{"compound": "SrWO4 (strontium tungsten oxide)", "space_group": "C2/c, No. 15", "method": "PBE0-1/3", "calculated largest gap near EF [eV]": 7.815, "calculated highest occupied to lowest unoccupied eigenvalue gap [eV]": 7.815}
{"compound": "ordered Hf0.75Zr0.25O2", "space_group": "I-42m, No. 121", "method": "WC", "alloy formation enthalpy from the P42/nmc parent compounds HfO2 and ZrO2 [meV per atom]": 0.185}
{"compound": "SrLaCuTe3", "space_group": "P21/m", "method": "HSE06", "cell volume per atom [A^3/atom]": 33.4}
{"compound": "P2S5", "space_group": "C2/c, No. 15", "system": "As_S (site 2 of 3), 1 in every 40 substituted", "method": "r²SCAN+rVV10", "M_tot per cell [μ_B]": 1, "highest spin moment of any atom [μ_B]": 0.273}
{"compound": "BF5Zn", "space_group": "C2/c, No. 15", "system": "Ag_Zn, 1 in every 4 substituted", "method": "r²SCAN", "M_tot per cell [μ_B]": 1, "highest spin moment of any atom [μ_B]": 0.599}
{"compound": "Pb4CdSe2Te3", "space_group": "Cm", "method": "HSE06", "calculated largest gap near EF [eV]": 1.012, "calculated highest occupied to lowest unoccupied eigenvalue gap [eV]": 1.012}
{"compound": "Ti10Si7 (titanium silicide)", "space_group": "P-31m, No. 162", "system": "neutral O_i, 34-atom simulation cell", "method": "HSE06", "density of electronic states g(E) within roughly 0.4 eV on either side of the Fermi level [states/eV per atom]": 0.421}
{"compound": "PtAgF6", "space_group": "R-3", "system": "neutral Ag-on-Pt antisite, 32-atom cell", "method": "r²SCAN", "mean outward NN displacement Δr around the defect [Å]": 0.143, "maximum host-atom displacement [Å]": 0.339}
{"compound": "NbPd2", "space_group": "Immm", "method": "optB88-vdW", "density of electronic states g(E) within roughly 0.4 eV on either side of the Fermi level [states/eV per atom]": 0.639}
{"compound": "ScCoC2", "space_group": "P4/nmm", "system": "(100) surface, 8.3 Å film", "method": "HISS", "density of electronic states g(E) within roughly 0.2 eV on either side of the Fermi level [states/eV per atom]": 0.128}
{"compound": "Sr2Cu3O5", "space_group": "Cmmm", "system": "Ag substituting for Cu (site 1 of 2), 1 in 12", "method": "PBEsol", "density of electronic states g(E) within roughly 0.4 eV on either side of the Fermi level [states/eV per atom]": 0.266}
{"compound": "MgPd2", "space_group": "Pnma", "system": "(001) surface, 12.2 Å film", "method": "r²SCAN", "surface energy σ [J m⁻²]": 1.51}
{"compound": "brownmillerite Ba2In2O5", "system": "Ga_In (6-fold site), 1 in every 8 substituted", "method": "r²SCAN+D3(BJ)-ATM", "substitution energy [eV]": -0.16}
{"compound": "intermetallic Ca3Pd4Bi2(001)", "space_group": "C2/m, No. 12", "system": "thickness t = 8.9 Å", "method": "HSEsol+SOC", "remark": "doubtful: it includes the strain energy of another functional's geometry", "surface energy σ [J m⁻²]": 0.79}
{"compound": "SrCaGe (strontium calcium germanide)", "space_group": "P4/nmm, No. 129", "system": "In_Ca, 1 in every 8 substituted", "method": "r²SCAN", "a [Å]": 4.879, "unit-cell edge length c [Å]": 7.797, "average distance from the dopant site to its 4 nearest neighbors [Å]": 3.005, "relative change in volume per atom [%]": -2.074}
{"compound": "PdSnS4 (palladium tin sulfide)", "space_group": "C2/m, No. 12", "system": "Br_S (next to 1 Pd and 2 Sn), 1 in every 36 substituted", "method": "rVV10", "calculated largest gap near EF [eV]": 0.257, "calculated highest occupied to lowest unoccupied eigenvalue gap [eV]": 0.081}